First-principles data

With DFT-PBE, we obtain for a (11-20)-oriented surface of HfZrN2 [P-6m2] (4.8 Å thin film) a surface energy of 2.43 J/m^2.